crystal	space group	functional	net spin moment [μ_B/atom]
La5CrSn3	P6_3/mcm	DFT-PBE	0.00
InVS2Se2	P-6m2	PBE+D3(BJ)	0.10
G-phase Nb6Co16Ge7	-	DFT-PBE	0.03
CeB3C3	R3m	DFT-PBEsol	0.02